| compound | case | theory | remark | interatomic distance between bonded Ir and H atoms [Å] | shortest Ir–Ir bond [Å] | max. Ir-Ir bond distance [Å] | distance from surface Ir to the bonded C atom of the adsorbate [Å] |
|---|---|---|---|---|---|---|---|
| adsorbate-free Ir(111) | surface Ir atom (bonded to H and 9 Ir, and to C of the adsorbate; 0.2 Å above the adsorbate-free surface's top heavy atom) beside reacted CH2 (split into CH (on Ir) and H (on Ir)), coverage = 0.98/nm2 | r2SCAN+rVV10 | other products may be lower | 1.58 | 2.70 | 2.87 | 2.03 |